First-principles data

DFT (r2SCAN) run on fcc Cu bicrystal with an asymmetric 52.2° Σ75 boundary (3 -4 0)∥(2 -11 10) and interstitial H at the boundary, site ranked 1 of 151 from the most stable by a learned potential, 1.04 solute atoms per nm² (remark: may depend on the cell's size) finished: minimum H-Cu internuclear distance = 1.72 Å, q_Bader(H solute) = -0.30 e, H solute Voronoi volume = 8.4 Å^3